DFT results

[DFT-HSE06] LiAgSc2Se4 in I-4, #82: calculated lowest direct bandgap = 3.253 eV, G_VRH = 9.60 GPa, Hill Young's modulus EH = 26.57 GPa, C11 = 44.92 GPa, C12 = 32.51 GPa, C13 = 35.15 GPa